compound, space group, system, functional, remark, result
H3PO4-mediated Hf–O bond scission in the HfO2 model cluster Hf(OH)F2-OHf(OH)3 in water, -, "3 added explicit waters, c(etchant) = 1 mol/L, via initial addition of the new group to the metal", r2SCAN-D4/SMD//B3LYP-D4, "this method missed its lab check; the change with temperature is unreliable; the metal has fewer neighbors than in many solids, so may react far more easily than its film; the metal may hold too few waters; ωB97M-V's barriers on metals are below measured ones; forms with a further bridge, which can be much lower, were left out", log10(k_Eyring/s⁻¹) per bond at 80 °C with 1 mol/L etchant 5.6; log10(k_Eyring/s⁻¹) per bond at 160 °C with 1 mol/L etchant 6.5
amorphous In-Ga-Zn-O (In:Ga:Zn = 1:1:2), -, "H atom (of a hydroxyl; nearest O at 0.979 and 2.00 Å; its O has Ga at 2.07 Å (which has 5 O), In at 2.12 Å (4 O)) at interstitial H (charge +1; as a hydroxyl; nearest metals Ga at 2.5 Å, In at 2.6 Å, In at 2.7 Å, Ga at 2.9 Å and Zn at 3.0 Å)", r2SCAN, "such values missed their lab check, which had only other elements; a learned potential made the glass", C_Q (e²qQ/h) of ²H 0.255 MHz; asymmetry parameter of the nuclear quadrupole interaction 0.07
cubic InP, "F-43m, cubic", "phosphorus vacancy neighboring a beryllium-for-indium substitution (V(P)–Be(In)), charge 0, atom: Be with 3 P at 2.14 Å, part of the defect", HSE06 ΔSCF on r2SCAN geometries, "such values missed their lab check, which had only other elements; one k-point can split like atoms by about 0.3 eV", Be 1s core-level shift with respect to Be_In in the -1 charge state 0.62 eV
InAl3As4, "P-43m, cubic", "strontium-for-indium substitution (Sr(In)), alloy with ordered site occupancies, growth conditions best suited to forming the defect, μ_Sr − μ_Sr(elemental) = -2.57 eV, μ_In − μ_In(elemental) = -0.67 eV", r2SCAN with HSE06 band edges, not checked against measurements, defect formation energy of the -1 charge state for E_F at the valence band edge 3.48 eV; formation energy (E_F = E_g/2) 2.41 eV